Task: estimate the RPBE//rev-vdW-DF2 result for the conversion of adsorbed RuO(OH) and adsorbed hydrogen into adsorbed RuO and adsorbed H2O on Ru(10-15).
Answer: barrier height from the separately adsorbed reactants 1.55 eV

Task: estimate the r2SCAN + T-matrix and Boltzmann transport result for the point defect Si_Be in bromellite (BeO) (neutral defects at 1e20 cm⁻³) (remark: this method missed its lab check).
Answer: mean phonon-defect scattering rate τ⁻¹ at 3 THz from the mass perturbation V_M alone 0.25 ns⁻¹, mean phonon-defect scattering rate τ⁻¹ at 4 THz from the mass perturbation V_M alone 0.93 ns⁻¹, mean phonon-defect scattering rate τ⁻¹ at 6 THz from the mass perturbation V_M alone 7.9 ns⁻¹, mean phonon-defect scattering rate τ⁻¹ at 8 THz from the mass perturbation V_M alone 57 ns⁻¹, mean phonon-defect scattering rate τ⁻¹ at 12 THz from the mass perturbation V_M alone 52 ns⁻¹ and mean phonon-defect scattering rate τ⁻¹ at 16 THz from the mass perturbation V_M alone 76 ns⁻¹

Q: What does PBEsol ΔSCF on r2SCAN+rVV10 geometries give for an N atom (bonded to 2 H and C, and to Al of the surface; donating an H bond to N) of intact adsorbed aniline on clean (10-10) surface of AlN (θ = 1.08 nm⁻²) (remark: not checked against measurements)?
A: The N 1s core-electron binding energy shift ΔCEBE relative to N with 2 H and C as bonded neighbours in aniline vapour is 0.44 eV.

Q: What does r2SCAN give for GaAs [F-43m] (under uniaxial tension along [211], all other stress components relaxed)?
A: The bond distance r_Ga–As (bond with the largest elongation, ε_tensile = 12.5%) is 2.658 angstrom, the bond distance r_Ga–As (bond with the largest elongation, ε_tensile = 15%) is 2.719 angstrom, the bond distance r_Ga–As (bond with the largest elongation, ε_tensile = 17.5%) is 2.798 angstrom, the bond distance r_Ga–As (bond with the largest elongation, ε_tensile = 20%) is 2.886 angstrom and the bond distance r_Ga–As (bond with the largest elongation, ε_tensile = 22.5%) is 3.032 angstrom.

Q: What does DD-PBE0 + transition-state theory with r2SCAN prefactors give for interstitial H in amorphous InGaZnO4 of low density (5.24 g/cm³) (168-atom sample no. 1) (remark: a learned potential made the glass; the activation energy is too high, to judge by measurements)?
A: The activation energy for defect diffusion (charge +1, 100–400 °C) is 1.20 eV and the log10 of the pre-exponential factor of the diffusion coefficient in cm²/s, q = +1, from 100 to 400 °C is -0.8.

Task: estimate the r2SCAN+rVV10//rev-vdW-DF2 result for SiHI2(ads) → SiHI(ads) + I(ads) on Si-terminated RhSi(011) (MnP type, axes b < a < c) (remark: the same calculation in rev-vdW-DF2 missed its lab check).
Answer: E_a from the adsorbed reactant 0.03 eV

Task: estimate the harmonic transition-state theory on RPBE//rev-vdW-DF2 result for CH3CH2CH2CH2(a) → CH3CH2CHCH2(a) + H(a) on the Ir(111) facet.
Answer: log10 of the rate constant of the forward reaction in s⁻¹ at 200 °C 7.6, log10 of the rate constant of the forward reaction in s⁻¹ at 300 °C 8.5, log10 of the rate constant of the forward reaction in s⁻¹ at 400 °C 9.2 and log10 of the reverse rate constant in s⁻¹ at 300 °C, per site at unit coverages 6.1

Task: estimate the a collision-limit estimate on CCSD(T)//PBE0-D3(BJ) with Lindemann falloff result for the gas-phase reaction AlH2(dmap) → AlH(dmap) + H (dmap: 1-dimethylamino-2-propoxide) (remark: not checked against measurements).
Answer: log10 of the upper limit to the rate constant in s⁻¹ at 300 °C in 100 Pa of N2 -17.1

Q: What does rev-vdW-DF2 on r2SCAN+rVV10 geometries give for a single N atom on freestanding pristine hexagonal 2L-SiO2 (at its deepest site) (remark: a lower state that displaces an atom of the sheet isn't counted)?
A: The M_tot (spin) is 3 μ_B.

Q: What does r2SCAN+rVV10 give for H2 adsorbed on bare Mo(110) (coverage 0.89 per nm², intact) (remark: at best metastable, as a reacted form is lower in r2SCAN+rVV10)?
A: The Bader net charge on the adsorbed molecule or its fragments is -0.17 e and the adsorbate-induced work-function shift, Δφ is -0.13 eV.

Q: What does RPBE//rev-vdW-DF2 give for CH2NCH_ads → CH2NC_ads + H_ads on silicon-terminated NiSi2(111) (remark: not checked against measurements; the surface itself rearranges)?
A: The reaction energy with each species adsorbed separately is 0.25 eV.

Q: What does ωB97X-D3(BJ) give for gaseous SeI3⁺ (singlet, cation of: selenium triiodide)?
A: The central atom–ligand distance d(Se–I) is 2.467 angstrom, the smallest I–Se–I bond angle is 102 deg and the largest I–Se–I bond angle is 103 deg.

Q: What does B3LYP-D4/C-PCM give for the first transition state in the aqueous oxidation of the Si-H bond of Si(GeH3)2(SiH3)-H (a cluster model of SiGe) by H2O2 (3 further explicit waters, etchant at 1 mol/L, multistep oxidation; at this point: Si-O forms and 2 H transfers)?
A: The Si–H(leaving group) distance is 1.493 angstrom, the unsigned wavenumber of the imaginary mode is 498 1/cm, the length of the forming Si–O bond is 1.970 angstrom and the forming bond–leaving group bond angle is 87 deg.

Task: estimate the transition-state theory on rev-vdW-DF2//r2SCAN+rVV10 (no better than guessing on published processes) result for the initial uptake of MoO2Cl2 with no inhibitor on bare W(110) versus amorphous HfO2 with 6.7 OH per nm² (precursor at 10 Pa) (remark: this method missed its lab check on sticking probabilities; first steps on ideal surfaces, not a film's selectivity; one patch of a glass that a learned potential made; this approach missed its lab check on selectivity; uptake on W(110) may be too high).
Answer: log10[uptake rate on W(110) / uptake rate on HfO2] at 250 °C 0.0, log10[uptake rate on W(110) / uptake rate on HfO2] at 400 °C 0.1 and log10[uptake rate on W(110) / uptake rate on HfO2] at 550 °C 0.4

Q: What does r2SCAN give for Ti-site Al in amorphous TiN (averaged over the different sites) (remark: not checked against measurements; a learned potential made the glass; some hops differ from the host atom's; some hops don't start from their lowest state; sites were chosen for an easy hop of the host's atom)?
A: The defect-pair binding energy with a neighbouring V_Ti (positive: attractive, negative: repulsive) is 0.21 eV and the difference in vacancy-mediated diffusion activation energy from Ti self-diffusion, taken as barrier difference less vacancy binding energy is -1.00 eV.

Q: What does r2SCAN ΔSCF give for an O atom (neighbours Zn at 2.03 Å (which has 4 O), In at 2.12 Å (6 O), In at 2.14 Å (5 O), Zn at 2.23 Å (4 O); 3.64 Å from the defect) at an O vacancy holding two H (charge 0; as two H on metals; the missing O was bonded to 2 In, 1 Ga and 1 Zn; nearest metals In at 2.1 Å, In at 2.1 Å, Ga at 2.3 Å, Zn at 2.8 Å and Ga at 3.3 Å) in amorphous In-Ga-Zn oxide (In:Ga:Zn = 3:1:2) (remark: not checked against measurements; a learned potential made the glass; includes a lasting rearrangement of the glass)?
A: The core-electron binding energy shift ΔCEBE of O 1s from the O mean in the defect-free film is -0.28 eV.